First-principles data

Within HSE06 hybrid DFT, Ni_{C} in diamond (carbon) (charge -2, spin 1, about C3v symmetry, nucleus: C with 4 C at 1.54 to 1.55 Å, 2.96 Å from the atom with the most spin, mean of 3 alike) is found to have an isotropic HFCC for ¹³C of 3.41 MHz, a b(¹³C) (where A∥ = a + 2b) of 0.50 MHz, a spin density integrated over the atom's Voronoi cell of 0.009 electrons, a l = 0 projected spin population in the atom's PAW sphere of 0.001 electrons and a p-projected spin magnetization within the atom's PAW sphere of 0.005 electrons.
The V_{Si}-P_{Si} associate in 3C-silicon carbide (F-43m) (3C polytype, charge -1, spin 1, about Cs symmetry, nucleus: C with 3 Si at 1.82 to 1.83 Å, with the most spin, mean of 2 alike) was studied in r²SCAN on HSE06 geometries (remark: in a test radical the isotropic part was over 25% off the all-electron value), where its isotropic HFCC for ¹³C equals 82.7 MHz and its b(¹³C) (where A∥ = a + 2b) equals 24.5 MHz.